Crystal & Symmetry & Functional & DOS at EF with SOC [per eV per atom] \\
\hline
Pd3Au & Pmmn & r2SCAN & 1.27 \\